Calculated properties

| Formula | Functional | Remark | Result |
|---|---|---|---|
| gas-phase ligand exchange Pt(MeCp)(CH3)3 + AlI3 → Pt(MeCp)(CH3)2I + Al(CH3)I2 | ωB97M-V//ωB97X-D3(BJ) | not checked against measurements | reaction enthalpy at 298 K 10.9 kJ/mol; Gibbs energy of reaction at 100 °C and 1 bar 6.4 kJ/mol; Gibbs energy of reaction at 200 °C and 1 bar 4.6 kJ/mol; Gibbs energy of reaction at 300 °C and 1 bar 2.7 kJ/mol; Gibbs energy of reaction at 400 °C and 1 bar 0.7 kJ/mol |
| gas-phase reaction WOBr3 → WOBr2 + Br | r2SCAN+rVV10//PBE0-D3(BJ) | not checked against measurements; a ground state's spin is unsure | reaction enthalpy at 298 K 321.5 kJ/mol |
| gas-phase reaction Zn(N(CH3)2)(C2H5) → ZnH(C2H5) + CH3NCH2 | ωB97M(2)//PBE0-D3(BJ) | not checked against measurements | reaction enthalpy at 298 K 107.3 kJ/mol |
| gas-phase reaction CpH → Cp + H | r2SCAN+rVV10//PBE0-D3(BJ) | - | reaction enthalpy at 298 K 325.2 kJ/mol |